{"compound": "2×1-reconstructed Si(100) with both atoms of each dimer terminated by one Cl apiece", "system": "B2H6 adsorbed, at a gas pressure of 10 Pa, in a 1.18 nm² simulation cell", "method": "transition-state theory on rev-vdW-DF2//r²SCAN+rVV10", "remark": "not checked against measurements", "log10(equilibrium coverage) of the molecularly adsorbed species at 250 °C, as a fraction of sites and with reactions neglected": -8.9}
{"compound": "the reaction Pt(CH3)2(CO)2(g) + SiH3CH3(g) → PtSi(s) + 2 CO(g) + 3/2 H2(g) + 3 CH3(g)", "method": "ωB97M-V with measured sublimation enthalpies and rev-vdW-DF2's formation energy of the solid", "remark": "this method missed its lab check", "ΔrH(298 K) [eV]": 3.50}
{"compound": "HBr/α-cristobalite SiO2(101) with 4.9 Si–CH3 nm⁻²", "system": "molecularly adsorbed at 0.61 per nm²", "method": "r²SCAN+rVV10", "adsorbate net charge from Bader analysis [e]": -0.02, "adsorption-induced vacuum level shift [eV]": 0.24}
{"compound": "amorphous Si2N2O (1.7 NH2/nm², 3.4 OH/nm², 3.4 NH/nm²)", "system": "reaction O-H* + PCl3 → O-PCl2* + HCl, 1.18 nm² periodic slab model", "method": "ωB97M-V//r²SCAN+rVV10", "remark": "r2SCAN+rVV10 missed its lab check on barriers; its edge-sharing tetrahedra may be unusually reactive; one patch of a glass that a learned potential made; the slab has a lower form", "transition-state energy relative to the adsorbed state [eV]": 1.19, "ETS relative to the separated reactants [eV]": 0.62}
{"compound": "surface reaction SiH3Br(ads) → SiH2Br(ads) + H(ads) on C49-TiSi2(021) with Si termination (lattice parameters a < c < b)", "method": "r²SCAN+rVV10//rev-vdW-DF2", "remark": "not checked against measurements", "surface reaction energy ΔE, each adsorbate in its own cell [eV]": -1.29}
{"compound": "gaseous bis(ethylcyclopentadienyl)magnesium (Mg(EtCp)2)", "system": "C atom (bonded to H, 2 C and Mg; C-C 1.42 Å, C-Mg 2.32 Å; one of 4 alike), isolated molecule", "method": "r²SCAN on r²SCAN+rVV10 geometries", "Bader charge on C in the ground state [e]": -0.20, "Bader charge of C with the core hole (hole charge included) [e]": -1.30}
{"compound": "reaction Rh(acac)2* + O* → Rh(acac)* + CH3C(O)2CHC(CH3)O* on Rh(211)", "system": "acac: acetylacetonate", "method": "optB88-vdW//rev-vdW-DF2", "remark": "the same calculation in rev-vdW-DF2 missed its lab check; DFT didn't follow the whole path; further bonds break past the saddle", "Ea relative to separately adsorbed reactants [eV]": 1.77}
{"compound": "a-Al2O3 with a surface OH coverage of 7.2 per nm²", "system": "tetrakis(dimethylamido)molybdenum adsorbed on a full inhibitor layer of aniline (bound by aniline + OH* → C6H6N* + H2O; 4.5 per nm²), less one molecule per cell,, 1.11 nm² periodic slab model", "method": "r²SCAN+rVV10", "remark": "not checked against measurements; one patch of a glass that a learned potential made; the slab has a lower form", "E_ads of the molecule (negative = bound) [eV]": -0.69}
{"compound": "Al7BN8", "space_group": "Cm, No. 8", "system": "hafnium-on-aluminum substitution (Hf_Al), ordered-alloy cell, site 4b, N coordination number 4, mean interatomic distance to these N atoms 1.90 Å", "method": "DD-RSH-CAM", "remark": "a lower state may be missing; this method missed its lab check on levels", "ZPL (h⁺ capture at q = 0) [eV]": 4.32, "Franck-Condon shift dFC for capture of a hole by a center of charge 0 [eV]": 1.08, "average vibrational quantum for hole capture by a center of charge 0 [meV]": 84, "lower-bound Huang-Rhys factor for capture of a hole by the defect with charge 0": 12.9, "classical energy barrier for hole capture by multiphonon emission at charge 0 [eV]": 2.42, "photoluminescence peak energy for radiative recombination of a valence-band hole with the defect in charge state 0 [eV]": 3.24}
{"compound": "vacuum-separated HfO2 (110) slab containing 6 cation planes and constructed from the tetragonal structure (space group P42/nmc)", "system": "2 O replaced with 2 NH per face per 26 Å² surface unit cell, indices based on a 3.6 × 3.6 × 5.2 Å unit cell", "method": "r²SCAN+rVV10", "remark": "not checked against measurements; it may have no barrier to the lower form; only metastable", "layer-averaged cation Bader charge (cation layer 1 from the surface, mean of top and bottom) [e]": 2.52, "layer-averaged cation Bader charge (cation layer 2 from the surface, mean of top and bottom) [e]": 2.67, "layer-averaged cation Bader charge (cation layer 3 from the surface, mean of top and bottom) [e]": 2.67}
{"compound": "C2H2 adsorbed on a bare NiSi(010) slab, Pnma convention with the shortest lattice constant along b", "system": "molecularly adsorbed at 0.89 per nm²", "method": "rev-vdW-DF2", "remark": "the thin slab distorts; the surface is metastable, as it has a lower form", "shortest C-Si bond length between adsorbate and surface [Å]": 1.88}
{"compound": "an adatom of Y on free-standing monolayer h-BN", "method": "r²SCAN+rVV10", "remark": "the electrons may not be bound; the conduction band edge is a weakly bound state; such values missed their lab check", "(0/-1) charge transition level below the CBM [eV]": 0.40}